{"formula": "the reaction MoCl5* → MoCl4* + Cl* on Mo(110) precovered with 5.3 Cl per nm²", "case": "1.12 nm² cell", "xc": "harmonic transition-state theory on rev-vdW-DF2", "remark": "this method missed its lab check on clean surfaces' barriers; the layer rearranges into a higher form than its reference, and a lower one may exist; the barrier may be too low, as DFT didn't follow the whole path", "log10 of the reactive sticking probability at 300 °C, assuming no blocking by the layer": 0.0}
{"formula": "NH₃* dissociation to NH₂* and H* on the Ru(0001) surface at a Cp precoverage of 1.9 nm⁻²", "case": "cell cross-section 1.59 nm^2", "xc": "harmonic transition-state theory on rev-vdW-DF2", "remark": "this method missed its lab check on clean surfaces' barriers; any barrier to entering the layer is left out", "log10 of the reactive sticking probability at 300 °C, assuming no blocking by the layer": -3.7}